{"compound": "orthorhombic Cu3Si", "space_group": "Pmmn", "system": "neutral Cu vacancy defect (site 2 of 2), silicon-rich, 32 atoms/cell", "method": "PBEsol", "E_f [eV]": 0.62}